First-principles data

We ran r²SCAN on Cs3NaTiO4 in Pnma, no. 62 and found that its formation enthalpy is -2.24 eV/atom.